Simulation summary

Within r2SCAN+rVV10 on rescaled r2SCAN geometries, He trapped at a vacancy of Cu in CuAl2 in I4/mcm (remark: not checked against measurements) is found to have a log₁₀(N_vac/N_host) for a trapped He fraction of 0.5 at T = 100 °C of -9.4, a log₁₀(N_vac/N_host) for a trapped He fraction of 0.5 at T = 400 °C of -5.9 and a log₁₀(N_vac/N_host) for a trapped He fraction of 0.5 at T = 800 °C of -4.2.
One helium atom captured by a single vacancy in Rh in Fm-3m was studied in r²SCAN (remark: not checked against measurements), where its log₁₀(N_vac/N_host) for a trapped He fraction of 0.5 at T = 100 °C equals -47.6, its log₁₀(N_vac/N_host) for a trapped He fraction of 0.5 at T = 400 °C equals -26.1 and its log₁₀(N_vac/N_host) for a trapped He fraction of 0.5 at T = 800 °C equals -16.0.